compound & symmetry & case & method & result \\
\hline
beta-Nb2C & - & (10-10) surface, 20.2 Å film & vdW-DF3-opt1 & near-Fermi-level density of states (DOS, window half-width ≈ 0.2 eV) 0.537 states/eV per atom \\
TiW2Mn & F-43m & (110) surface, 8.6 Å film & DFT-PBEsol & near-Fermi-level density of states (DOS, window half-width ≈ 0.2 eV) 0.939 states/eV per atom; spin polarization ratio near the Fermi energy -11.34 %; highest spin magnetic moment among all atomic sites 2.013 μB \\